DFT results

PET-OMat, quasi-harmonic to first order (on a structure that the potential relaxed and DFT didn't) gives lutetium uranium nitride (LuU₄N₅) (I4/mmm, no. 139) a direction-averaged linear CTE at room temperature (MLIP) of 6.4 ppm/°C, an average linear CTE (300–1000 K, MLIP) of 7.2 ppm/°C, a Grüneisen γ (300 K, ML potential) of 1.44, a linear thermal expansion coefficient along the a axis at room temperature from a machine-learning potential of 7.0 ppm/°C, a b-axis CTE at room temperature (ML potential) of 7.0 ppm/°C and a MLIP-predicted c-axis CTE at room temperature of 5.0 ppm/°C.
HSEsol predicts that intermetallic Cs₃RbAu₄ (P3̄m1, no. 164) has a formation energy from the elements of -0.13 eV per atom.
r²SCAN predicts that γ-triphosphorus pentanitride has a mass density of 3.61 g/cc and an energy of cohesion of 4.60 eV per atom. In the lab, it shows a density of 3.65 g/cm³ (γ).
r²SCAN gives lutetium ruthenium oxide (LuRuO₃) (Pnma, no. 62) a largest local moment of 0.59 μB, a magnetisation μ0M of 0.00 T and an energy change from FM to the most stable non-FM ordering of -1.9 meV per magnetic atom.
r2SCAN+U predicts that rubidium manganese oxide (RbMn₂O₃) (C222₁, no. 20) has a mean atomic volume of 16.0 Å3/atom.
the RPA on formation and cohesion (on PBEsol's orbitals) gives copper beryllium sulfide (CuBeS₂) (P4̄m2, no. 115) an E_f (RPA) of -0.71 eV per atom and a cohesive energy E_coh from ACFDT-RPA of 3.65 eV per atom.
r²SCAN predicts that thallium chromium titanium chloride (Tl₂CrTiCl₆) (C2/m, no. 12) has a formation energy from the elements of -1.44 eV per atom.
r²SCAN gives lithium cobalt sulfide (Li₂CoS₂) (Cm, no. 8) a magnetic moment per atom of 0.00 μB per atom.
r²SCAN gives sodium gold hafnium oxide (NaAu₃Hf₃O₈) (R3̄m, no. 166) a calculated bandgap energy of 2.52 eV.
r²SCAN predicts that Si₂O₁₃S₃ (P6₃/m, no. 176) has a calculated bandgap energy of 6.35 eV.
r²SCAN gives potassium nickel oxide (K₂Ni₃O₄) (R3̄m, no. 166) a magnetic moment per atom of 0.00 μB per atom.
r²SCAN gives strontium ruthenium hydride (Sr₂RuH₄) (I4/mmm, no. 139) a formation energy from the elements of -0.53 eV per atom.